Crystal, Symmetry, Case, Functional, Remark, Result
perovskite magnesium metagermanate, -, -, rev-vdW-DF2, -, energy difference ΔE with respect to the P4mm phase -209.7 meV/atom
Co2Ag2CuIr, C2/m, -, DFT-PBEsol, -, magnetization M 0.70 μB per atom
HfWS2Se2, P-3m1, -, r2SCAN+rVV10, -, bulk modulus 41 GPa
carbon dioxide, P42/mnm, at a pressure of 4 GPa, r2SCAN+rVV10, -, computed band gap 7.28 eV
FeNi9Li2, P4/mmm, -, PET-OMat-S (machine-learned potential), -, Hill-averaged shear modulus GH 70.90 GPa; Hill-averaged Young's modulus 183.7 GPa; stiffness matrix element C11 201.6 GPa; stiffness matrix element C12 122.1 GPa; stiffness matrix element C13 128.1 GPa; stiffness matrix element C33 188.0 GPa
half-Heusler ZrPdPb, F-43m, -, DFT (LDA), doubtful: the cell isn't fully relaxed, volume 21.1 Å^3/atom
VCrC, P-31m, -, mBEEF, doubtful: it includes the strain energy of another functional's geometry, formation energy -0.18 eV atom⁻¹
Nb4HgAlC2, P-6m2, -, DFT-PBEsol, -, formation energy -0.52 eV atom⁻¹